According to rMS-RPBEl, Mg3Co4Ga (P4/mmm) (on the lattice of Mg3Rh4Ga) (remark: doubtful: the cell isn't fully relaxed) has a theoretical band-gap energy of 0.00 eV.